Computed values

Q: What does r2SCAN+rVV10 give for sulvanite-type copper niobium selenide?
A: The density is 5.63 g/cm³, the energy above competing phases is -72 meV/atom and the cohesive energy is 4.32 eV/atom.